Simulation summary

compound, case, method, remark, VRH bulk modulus [GPa], G_VRH [GPa]
"Y,Cl-codoped polar orthorhombic ZrO2 (Pca2₁) with Y on 3.12% of cation sites and Cl on 1.56% of anion sites", "stress-free, one quasi-random Zr31YO63Cl cell", PBEsol, not checked against measurements, 198, 100
polar orthorhombic (Pca21) ZrO2 with Ge on 6.25% of the cation sites and Ti on 6.25% of the cation sites, "stress-free, one quasi-random Zr28Ge2Ti2O64 cell", PBEsol, "not checked against measurements; uncertain, as one strain is very soft", 150, 80